Calculated properties

[a mean-field microkinetic model on rev-vdW-DF2 (worse than guessing on published processes)] thermal ALD of MoSi2 on Mo/Si-terminated tetragonal MoSi2(110) from MoH2Cp2, then SiH3CH3, doses: 10 Pa for 2 s then 100 Pa for 10 s, with 5 s purges (remark: this model missed its lab check; the precursor already loosens a ligand as it lands; the model has no sink for the precursor's carbon, so any that stays limits growth; no growth of MoSi2, with solid C favoured; that may be false, as this functional puts deposition too far uphill): net per-cycle Mo growth at 100 °C = 0.00 atoms/nm², net per-cycle Si growth at 100 °C = 0.00 atoms/nm², net per-cycle Mo growth at 200 °C = 0.00 atoms/nm², net per-cycle Si growth at 200 °C = 0.00 atoms/nm², net per-cycle Mo growth at 300 °C = 0.00 atoms/nm², net per-cycle Si growth at 300 °C = 0.00 atoms/nm²
[a mean-field microkinetic model on RPBE//rev-vdW-DF2 (worse than guessing on published processes)] thermally activated (plasma-free) ALD of Mo5Si3 on Mo5Si3(110) with Si termination, half-cycles in the order MoOCl4, SiH3Cl, doses: 10 Pa for 2 s then 100 Pa for 10 s, with 5 s purges (remark: this model missed its lab check; saturation is unsure, as dense layers rebuild the surface; etching; that may be false, as this functional puts deposition too far uphill; the amount may depend on the film's assumed reach; etching may be this functional's error): net per-cycle Mo growth at 300 °C = -2.2 atoms/nm², net per-cycle Si growth at 300 °C = -1.3 atoms/nm², net per-cycle Mo growth at 400 °C = -9.4 atoms/nm², net per-cycle Si growth at 400 °C = -5.6 atoms/nm²
[a mean-field microkinetic model on rev-vdW-DF2 (worse than guessing on published processes)] thermal ALD of Mo on Mo(111) using CpMo(CO)2(η3-C3H5) followed by CH3OH, doses: 10 Pa for 2 s then 100 Pa for 10 s, with 5 s purges (remark: this model missed its lab check; the precursor already loosens a ligand as it lands; the model has no sink for the precursor's carbon, so any that stays limits growth; no growth of Mo, with solid C favoured; that may be false, as this functional puts deposition too far uphill): net per-cycle Mo growth at 100 °C = 0.00 atoms/nm², net per-cycle Mo growth at 200 °C = 0.00 atoms/nm², net per-cycle Mo growth at 300 °C = 0.00 atoms/nm², net per-cycle Mo growth at 400 °C = 0.00 atoms/nm²